First-principles data

## Ru2Al3 (space group I4/mmm), Cu on Ru's site
r2SCAN results
remark: not checked against measurements
relative formation energy of Cu (most stable site = 0) under extreme Ru-rich conditions, at which a native defect forms at no energy cost: 1.44 eV
relative formation energy of Cu (most stable site = 0) under extreme Al-rich conditions, at which a native defect forms at no energy cost: 0.00 eV
relative formation energy of Cu (most stable site = 0) at chemical potentials midway between the two limits: 0.00 eV

## cubic Mo₃Si (space group Pm-3n, cubic), Cu_{Mo} center
PBEsol results
remark: not checked against measurements
relative formation energy of Cu (most stable site = 0) under extreme Mo-rich conditions, at which a native defect forms at no energy cost: 2.90 eV
relative formation energy of Cu (most stable site = 0) under extreme Si-rich conditions, at which a native defect forms at no energy cost: 0.00 eV
relative formation energy of Cu (most stable site = 0) at chemical potentials midway between the two limits: 1.04 eV